[r²SCAN] am-InGaZnO4, O atom (of a hydroxyl; neighbours Zn at 2.10 Å (which has 5 O), In at 2.12 Å (6 O), In at 2.25 Å (6 O); H at 0.975 Å; 0.98 Å from the defect) at interstitial H (charge -1; as a hydroxyl; nearest metals Zn at 2.1 Å, Ga at 2.4 Å, In at 2.5 Å, Zn at 2.6 Å and Zn at 2.7 Å) (remark: not checked against measurements; a learned potential made the glass; metals trap two of the electrons, and in HSE06 such forms are almost never as stable as charge +1; includes a lasting rearrangement of the glass; without the cell's charged background, about 0.2 eV higher per unit of positive charge; with the core hole its sign may differ): O 1s XPS binding energy shift (initial-state approximation) referenced to the mean of all O sites in the defect-free film = 0.92 eV, initial-state O 1s core-level binding energy shift relative to the same atom in the defect-free structure = 1.35 eV